Computed values

HSE06 hybrid DFT run on a Si dangling bond (backed by three Si) near the interface of Hf0.5Zr0.5O2/SiO2 on Si(001), 0.7 Å into the Si from interface 4, the lower (001) face of Si against SiO2 (remark: one site in one model) finished: M_tot (spin) for charge state -1 = 0.00 μ_B, d(Si–Si), shortest bond of the Si atom, q = -1 = 2.355 angstrom, Q(Si) from IAO analysis, charge state -1 = -0.34 e